Crystal, Space group, System, Theory, Remark, Surface energy [J/m2]
Ag2PdSn, Pmmn, "(100) surface, 7.0 Å film", PBEsol, -, 0.95
YAg2, I4/mmm, "(100) surface, 5.4 Å film", LDA, -, 1.61
epsilon-TiH2, I4/mmm, "(101) surface, 5.0 Å film", PBEsol, -, 1.54
AuCuSnBi(11-20), P3m1, 8.9 Å film, PBE, -, 0.55
MnP-type rhodium monogermanide(100), -, 11.3 Å film, optB88-vdW, doubtful: it includes the strain energy of another functional's geometry, 2.04
AlSb (aluminium antimonide), F-43m, "(110) surface plane, 17.4 Å film", MACE-MPA-0+D3(BJ) (machine-learned potential), -, 0.74
KSb2, C2/m, "(010) surface, 6.3 Å film", PET-OMat-S (machine-learned potential), -, 0.23
ScInN2, P4/mmm, "(110) surface, 4.5 Å film", PBEsol, -, 1.03
Ta2O5 (tantalum(V) oxide), Pmmn, "(010) surface plane, 6.6 Å film", PET-MAD-S 1.6 (machine-learned potential), -, 0.81
CsCl-type LiAg, Pm-3m, "(110) surface, 8.8 Å film", PBEsol, -, 0.74
TiMoCS(11-20), P-6m2, 8.0 Å film, PBE, -, 1.63
HfTa2Nb2C5(010), Cm, 8.9 Å film, r²SCAN, -, 1.62
ZrN (zirconium(III) nitride), P63/mmc, "(10-10) surface plane, 10.9 Å film", LDA, -, 2.58
AuSn2Sb2(100), Aea2, 13.1 Å film, PBEsol, -, 0.27
TiMoN2(10-10), P-3m1, 7.4 Å film, PET-OMat-S (machine-learned potential), -, 1.68
fluorite-type cobalt disilicide(111), -, 12.3 Å film, r²SCAN, -, 1.67
CoCu2(001), I4/mmm, 11.0 Å film, EAM (force field), -, 1.47
Ni5CuAl6(010), Cmmm, 12.2 Å film, r²SCAN+rVV10, doubtful: it includes the strain energy of another functional's geometry, 2.01
Ta2NbN3(10-10), P-62m, 13.5 Å film, PBEsol, -, 3.56
CoNiSi4, R-3m, "(11-20) surface, 3.8 Å film", PET-OMat-S (machine-learned potential), -, 1.45
PtCu2(11-20), P-3m1, 4.0 Å film, PBEsol, doubtful: it includes the strain energy of another functional's geometry, 2.15
ScVC2(11-20), R-3m, 9.2 Å film, PET-OMat-S (machine-learned potential), -, 2.20
GeSiO4(100), Cmmm, 9.1 Å film, rigid-ion Morse (force field), -, 2.07
HfCu(110), Pm-3m, 6.8 Å film, PBEsol, -, 1.93